Simulation summary

Q: What does PBE give for SnGe in Pmma, no. 51?
A: The density of states within about 0.4 eV of the Fermi level is 0.136 states/eV per atom.

Task: estimate the PBE result for ZrCu₅ in F4̄3m, no. 216.
Answer: density of states within about 0.4 eV of the Fermi level 0.452 states/eV per atom

Task: estimate the LDA result for a neutral S vacancy (next to 2 Hf and 1 Zr) in HfZrS2Te2 in Pm (24-atom cell).
Answer: density of states within about 0.4 eV of the Fermi level 0.425 states/eV per atom

Task: estimate the PBEsol result for neutral V_Ti (site 3 of 3) in TaTi₃Si₄ in Pmmm, no. 47 (calculated in a cell of 32 atoms).
Answer: density of states within about 0.4 eV of the Fermi level 0.591 states/eV per atom

Task: estimate the PBE result for Co₄Cu₃ in P3m1, no. 156.
Answer: density of states within about 0.4 eV of the Fermi level 0.792 states/eV per atom, spin polarisation near the Fermi level -51.27 % and largest spin moment on one atom 1.598 μB

Task: estimate the rVV10 result for neutral Sbᵢ in MnSb₂Se₄ in P1̄, no. 2 (calculated in a cell of 28 atoms) (remark: not the ground state; doubtful: the cell, or its vacuum, may be too small for this result).
Answer: density of states within about 0.4 eV of the Fermi level 0.191 states/eV per atom and spin polarisation near the Fermi level 45.17 %

Task: estimate the PBE result for Si_C (next to 6 Nb) in Hf₃Nb₃Al₂C₄ in P3̄m1, no. 164 (1/12 substitution).
Answer: density of states within about 0.4 eV of the Fermi level 0.323 states/eV per atom

Q: What does PBE+D3(BJ) give for Ag₂AlGaO₂Se₂ in Pm, no. 6?
A: The density of states within about 0.4 eV of the Fermi level is 0.234 states/eV per atom and the energy of mixing from AgAlOSe and AgGaOSe in the R3m structure is 1.885 meV/atom.

Q: What does LDA give for Al_Pb in Pd₆ZnPb in P4/mmm, no. 123 (1/4 substitution)?
A: The density of states within about 0.4 eV of the Fermi level is 0.802 states/eV per atom.

Q: What does PBE give for A15 Nb₃Ga?
A: The density of states within about 0.4 eV of the Fermi level is 1.229 states/eV per atom.

Task: estimate the BLYP result for neutral Oᵢ in Hf₂Zr₂C₃N in R3̄m, no. 166 (calculated in a cell of 32 atoms).
Answer: density of states within about 0.4 eV of the Fermi level 0.185 states/eV per atom

Task: estimate the PBE+D3 result for As substituting for S (next to 4 Cd and 2 Sn) in Cd3SnS4 in Cmmm (25% As) (remark: doubtful: the average over energy may be far from the value at the Fermi level itself, and can even change the other way).
Answer: density of states within about 0.4 eV of the Fermi level 0.181 states/eV per atom

Q: What does r2SCAN give for neutral V_Hg in FePt₂Hg in P4/mmm, no. 123 (calculated in a cell of 32 atoms)?
A: The density of states within about 0.4 eV of the Fermi level is 0.511 states/eV per atom, the spin polarisation near the Fermi level is -51.29 % and the largest spin moment on one atom is 3.490 μB.

Task: estimate the LAK result for Si₂CGe in P3m1, no. 156 (remark: doubtful).
Answer: density of states within about 0.4 eV of the Fermi level 0.104 states/eV per atom

Q: What does r2SCAN give for C14 CaMg₂?
A: The density of states within about 0.4 eV of the Fermi level is 0.617 states/eV per atom.

Task: estimate the PBE result for Ni substituting for Pt in L12 YPt3 in Pm-3m (1 in 24) (remark: doubtful).
Answer: density of states within about 0.4 eV of the Fermi level 0.627 states/eV per atom